{"compound": "Be3LiH7", "space_group": "C2", "method": "r²SCAN", "density [g/cm³]": 0.75, "energy above competing phases [meV/atom]": 53, "cohesive energy [eV/atom]": 2.79}
{"compound": "manganese(II) tungstate", "space_group": "F-43m", "method": "r2SCAN+U", "formation energy [eV/atom]": -2.13, "experimental value": "MnWO4 (P2/c): formation enthalpy = -1306 kJ/mol (298 K)"}
{"compound": "ScGd4N5", "space_group": "R-3m", "method": "r²SCAN", "remark": "the magnetic order is undecided", "net magnetic moment [μB/atom]": 2.80}
{"compound": "AlGaNi3", "space_group": "R-3m", "method": "r²SCAN", "formation energy [eV/atom]": -0.44}
{"compound": "GeSi2O6", "space_group": "P4/mmm", "method": "r²SCAN", "volume [Å³/atom]": 24.6}
{"compound": "CsLa2CuSe6", "space_group": "C2/c", "method": "r²SCAN", "density [g/cm³]": 5.19, "energy above competing phases [meV/atom]": -4, "cohesive energy [eV/atom]": 4.27}
{"compound": "InRuZrLi", "space_group": "F-43m", "method": "r²SCAN", "formation energy [eV/atom]": -0.34}
{"compound": "Be3Cs2S4", "space_group": "C222", "method": "GGA-PBE", "net magnetic moment [μB/atom]": 0.00}
{"compound": "SrTeI", "space_group": "P4/nmm", "method": "r²SCAN", "shear modulus [GPa]": 9, "Young's modulus [GPa]": 25}
{"compound": "lanthanum metaborate", "space_group": "P21", "method": "GGA-PBE", "density [g/cm³]": 4.88, "energy above competing phases [meV/atom]": 31, "cohesive energy [eV/atom]": 6.90, "experimental value": "LaB3O6 (C2/c): density = 4.2 g/cm³ (single crystal, X-ray density, X-ray diffraction)"}
{"compound": "Fe2Sr3O5Br2", "space_group": "I4/mmm", "method": "GGA-PBE", "density [g/cm³]": 4.64, "energy above competing phases [meV/atom]": -14, "cohesive energy [eV/atom]": 4.84}
{"compound": "B2 AlPd (221)", "space_group": "Pm-3m", "method": "r²SCAN", "surface energy [J/m2]": 1.58}
{"compound": "FeMoLi2As2", "space_group": "P-4m2", "method": "r²SCAN", "volume [Å³/atom]": 15.9}
{"compound": "CdMgF4", "space_group": "I41/a", "method": "HSE06", "theoretical least direct gap [eV]": 6.80}
{"compound": "MoCaF6", "space_group": "P42/nnm", "method": "r2SCAN+U", "formation energy [eV/atom]": -3.31}
{"compound": "Cu3NaSe2", "space_group": "P2/c", "method": "HSE06", "net magnetic moment [μB/atom]": 0.00}
{"compound": "NiScB2", "space_group": "Pnma", "system": "ISPIN = 1", "method": "r²SCAN", "volume [Å³/atom]": 10.2}
{"compound": "MgFeO5As", "space_group": "C2/c", "method": "PBE+U", "volume [Å³/atom]": 12.3}
{"compound": "LiBaIn3N4", "space_group": "Cm", "method": "r2SCANh", "theoretical band gap [eV]": 1.45}
{"compound": "tetraiodomethane", "space_group": "I-42m", "method": "r2SCAN+rVV10", "density [g/cm³]": 4.72, "energy above competing phases [meV/atom]": 548, "cohesive energy [eV/atom]": 2.16, "experimental value": "CI4 (cubic): density = 4.34 g/cm³ (293 K)"}
{"compound": "BaLiSb", "space_group": "P63/mmc", "system": "element: Ba", "method": "r2SCAN+rVV10, harmonic", "root-mean-square displacement of Ba along one axis at 298 K by r2SCAN [Å]": 0.112}
{"compound": "AuAgTl2Cl4", "space_group": "Fmmm", "method": "r²SCAN", "formation energy [eV/atom]": -0.82}
{"compound": "aluminium oxybromide", "space_group": "Pmmn", "method": "r2SCAN+D4", "density [g/cm³]": 4.12, "energy above competing phases [meV/atom]": 53}
{"compound": "SnBiSbO6", "space_group": "P312", "method": "r²SCAN", "net magnetic moment [μB/atom]": 0.00}
{"compound": "potassium calcium trichloride", "space_group": "R3c", "method": "r²SCAN", "formation energy [eV/atom]": -2.56, "experimental value": "KCaCl3 (orthorhombic, Pnma): formation enthalpy = -1244.3 kJ/mol (298 K)"}
{"compound": "UScSr2O6", "space_group": "Fm-3m", "method": "r2SCAN+U", "formation energy [eV/atom]": -3.54}
{"compound": "RuCuLiF6", "space_group": "C2", "method": "HSE06", "theoretical least direct gap [eV]": 2.24}
{"compound": "europium diselenide", "space_group": "I4/mcm", "method": "GGA-PBEsol", "energy to lift an f electron into the empty bands, in the Hubbard-I limit [eV]": 1.1}
{"compound": "MnLi2O2F", "space_group": "C2/m", "method": "r2SCAN+U", "density [g/cm³]": 3.74}
{"compound": "ZnLu2BaO5", "space_group": "Pnma", "method": "r²SCAN", "density [g/cm³]": 8.80, "energy above competing phases [meV/atom]": 7, "cohesive energy [eV/atom]": 6.07}
{"compound": "SnNiCa", "space_group": "P213", "method": "r²SCAN", "density [g/cm³]": 5.09, "energy above competing phases [meV/atom]": 100, "cohesive energy [eV/atom]": 3.73, "states at Fermi level [per eV per atom]": 0.41}
{"compound": "barium diiodide", "space_group": "Pnma", "method": "GGA-PBE", "formation energy [eV/atom]": -1.80, "experimental value": "BaI2 (PbCl2 type, Pnma): formation enthalpy = -605 kJ/mol"}